First-principles data

Task: estimate the r²SCAN result for substitutional Ta on the Sc site in cubic scandium(III) oxide (Wyckoff position 24d, coordinated by 6 O at an average distance of 2.12 Å).
Answer: distance from the Ta atom to its nearest neighbour, O (charge -3) 2.00 Å and displacement of the Ta atom from the lattice site (charge -3) 0.52 Å

Q: What does r²SCAN give for substitutional Ta on the Al site in rhombohedral perovskite lanthanum aluminum oxide?
A: The distance from the Ta atom to its nearest neighbour, O (charge +2) is 1.96 Å and the displacement of the Ta atom from the lattice site (charge +2) is 0.00 Å.